compound	symmetry	theory	wavelength (dip in reflectance) [nm]	reflectance (dip in reflectance) [%]
Ir2MnNi	P4/mmm, #123	r²SCAN	570	63
Al3C4Hf2	P63/mmc, #194	r²SCAN	520	32
PdPt3Sc2Si4	P-4m2, #115	r²SCAN	480	42
InPd5Se2	I4/mmm, #139	r2SCAN+rVV10	480	55
AgAlLi	P3m1, #156	r²SCAN	720	49
AlY3	P63/mmc, #194	r²SCAN	390	45
Cu12Ge3Zn	P4/mmm, #123	r²SCAN	400	43
ScRhCuGa	F-43m	r²SCAN	480	36
NiPdCuAl	I-4m2	r²SCAN	520	55
Ba3OSi	Pm-3m, #221	r2SCAN+rVV10	430	30
SbY2	I4/mmm, #139	r2SCAN+rVV10	550	33
AlBW2	P63/mmc, #194	r²SCAN	480	40
CuPPd	F-43m, #216	r²SCAN	440	14
AsAuSn3	C2/m, #12	r2SCAN+rVV10	450	51
Fe7Zn	Fm-3m, #225	r²SCAN	440	50
AuCHfZr	R3m, #160	r²SCAN	390	36
AsBiLaNi2	P4/nmm, #129	r²SCAN	410	37
B2MoNb2	P4/mbm, #127	r²SCAN	570	52
Ca2Ga6Y	P6/mmm, #191	r²SCAN	460	36
cubic antiperovskite Ca3NSn	-	r²SCAN	640	8
Ba4Cu3O6Se	Im-3m	r²SCAN	540	9
BiRe2O6	C2/c	r²SCAN	510	17
Cu2GeSe4	I-42m	r²SCAN	660	8
Al2C2Th3	I4/mmm, #139	r²SCAN	440	47